| compound | system | functional | remark | shortest C–Ge bond length at the defect (64-site supercell, single k-point) [Å] |
|---|---|---|---|---|
| Ge | carbon interstitial defect, at the measured lattice, charge 0, Cs symmetry | RPBE | the ground state's spin is unsure | 1.860 |